Calculated properties

rMS-RPBEl run on ZnTa3C2 (No. 194), zirconium atom occupying a tantalum lattice site (6-fold site), 1 in 24 (remark: doubtful: it includes the strain energy of another functional's geometry) finished: substitution energy = -0.60 eV
hybrid DFT (HSE06) run on CdFrCl3 (No. 194), sulfur atom occupying a chlorine lattice site, 1 in 18 (remark: doubtful: it includes the strain energy of another functional's geometry) finished: substitution energy = 2.77 eV
DFT (PBEsol) run on Ga3PdCa3Ge2 (No. 157), silicon atom occupying a germanium lattice site, 1 in 6 finished: substitution energy = 0.32 eV
SevenNet-l3i5 (machine-learned potential) run on BiNiAu (No. 216), zinc atom occupying a nickel lattice site, 1 in 8 finished: substitution energy = -0.16 eV
PET-OMat-S+D3(BJ) (machine-learned potential) run on Sr2GeS4 (P21/m), Pb substituting for Sr (site 2 of 2), 1 in 8 finished: substitution energy = 3.54 eV
r2SCAN+rVV10 run on Ta4V2C3 (P3m1), Hf substituting for Ta (site 3 of 4), 1 in 16 (remark: doubtful: it includes the strain energy of another functional's geometry) finished: substitution energy = 0.11 eV
r2SCAN+SOC run on Mg3Ca (No. 194), strontium atom occupying a calcium lattice site, 1 in 12 (remark: doubtful: it includes the strain energy of another functional's geometry) finished: substitution energy = 0.22 eV
PET-OMat-S (machine-learned potential) run on epsilon-Fe2N-type ditungsten carbide, selenium atom occupying a carbon lattice site (site 1 of 2), 1 in 9 finished: substitution energy = 4.63 eV
r2SCAN+SOC run on Al4PtCa (No. 11), indium atom occupying an aluminum lattice site (4-fold site), 1 in 16 (remark: doubtful: it includes the strain energy of another functional's geometry) finished: substitution energy = 0.67 eV
AM05 run on Al6CuRu5 (No. 12), lead atom occupying an aluminum lattice site (next to 6 Al, 2 Cu and 6 Ru), 1 in 12 (remark: doubtful: it includes the strain energy of another functional's geometry) finished: substitution energy = 2.81 eV
SevenNet-0 (machine-learned potential) run on MoSi2-type AlAu2, nickel atom occupying an aluminum lattice site, 1 in 9 finished: substitution energy = 0.74 eV
hybrid DFT (HSE06) run on IrTi3O (No. 140), iron atom occupying an iridium lattice site, 1 in 8 finished: substitution energy = 3.31 eV
DFT (LDA) run on CsSiP2O7F (No. 4), tin atom occupying a phosphorus lattice site (site 2 of 2), 1 in 8 (remark: doubtful: it includes the strain energy of another functional's geometry) finished: substitution energy = 6.72 eV
DFT (PBEsol) run on AlAuTi (No. 107), silicon atom occupying an aluminum lattice site, 1 in 9 finished: substitution energy = 0.15 eV
DFT (PBEsol) run on MnInCu2Se4 (No. 121), zinc atom occupying an indium lattice site, 1 in 4 finished: substitution energy = 0.17 eV
DFT (PBEsol) run on InBa2SbSe5 (No. 4), sulfur atom occupying a selenium lattice site (next to 1 In and 2 Sb), 1 in 20 finished: substitution energy = -0.05 eV
r2SCAN+D3(BJ) run on SnHfS2Te2 (No. 156), bismuth atom occupying a tellurium lattice site (site 4 of 4), 1 in 12 finished: substitution energy = 1.76 eV
PET-OMat-S+D3(BJ) (machine-learned potential) run on rhombohedral bismuth(III) selenide (No. 166), sulfur atom occupying a selenium lattice site (6-fold site), 1 in 21 finished: substitution energy = -0.17 eV
hybrid DFT (HSE06) run on Pt2IrRuLa8 (No. 10), gold atom occupying a platinum lattice site, 1 in 8 finished: substitution energy = 1.33 eV
hybrid DFT (HSE06) run on Cu2SiSe4 (I-42m), Br substituting for Se, 1 in 20 (remark: doubtful: it includes the strain energy of another functional's geometry) finished: substitution energy = -0.82 eV
r2SCAN+rVV10 run on magnesium cyanamide (No. 166), bismuth atom occupying a magnesium lattice site, 1 in 8 finished: substitution energy = 6.86 eV
MACE-MPA-0 (machine-learned potential) run on Cu3Au-type Cu3Pt, cobalt atom occupying a platinum lattice site, 1 in 8 finished: substitution energy = 1.33 eV
MS-B86bl run on Ti2WSiC4 (No. 156), chromium atom occupying a tungsten lattice site, 1 in 4 (remark: doubtful: it includes the strain energy of another functional's geometry) finished: substitution energy = -0.83 eV
hybrid DFT (HSE06) run on Mg6S5Se (No. 12), tellurium atom occupying a selenium lattice site, 1 in 6 finished: substitution energy = 1.47 eV
DFT (PBEsol) run on AgZr2Se4 (No. 141), hafnium atom occupying a zirconium lattice site, 1 in 8 finished: substitution energy = 0.17 eV
DFT (r2SCAN) run on monoclinic indium vanadate (No. 12), tantalum atom occupying a vanadium lattice site (site 1 of 2), 1 in 4 finished: substitution energy = -1.34 eV
MACE-MPA-0 (machine-learned potential) run on Ti5Ge2Si (Fmmm), As substituting for Si, 1 in 4 finished: substitution energy = -0.43 eV
BEEF-vdW run on RuO2 (P42/mnm), C substituting for O, 1 in 16 (remark: doubtful: it includes the strain energy of another functional's geometry) finished: substitution energy = 3.69 eV
optB88-vdW run on rocksalt scandium monosulfide, sodium atom occupying a scandium lattice site, 1 in 16 (remark: doubtful: it includes the strain energy of another functional's geometry) finished: substitution energy = 0.46 eV
DFT (PBEsol) run on PtCaSiGe2 (No. 107), scandium atom occupying a calcium lattice site, 1 in 5 finished: substitution energy = 0.76 eV
DFT (r2SCAN) run on FeMnCaSi2 (No. 119), platinum atom occupying an iron lattice site, 1 in 5 finished: substitution energy = -1.81 eV
DFT (r2SCAN) run on Ba2ZrRuO6 (I4/mmm), F substituting for O, 1 in 18 finished: substitution energy = -0.89 eV